Simulation summary

compound & symmetry & functional & p-type doping limit above the valence-band top [eV] & n-type doping limit below the conduction-band bottom [eV] \\
\hline
Cd$_4$MgO$_5$ & R$\bar{3}$m & the study of doping limits (r2SCAN, against HSE06's band edges) & 0.64 & -1.66 \\
Ba$_3$N$_2$Sb$_2$Sr$_3$ & R$\bar{3}$m & the study of doping limits (r2SCAN, against HSE06's band edges) & 0.48 & -0.50 \\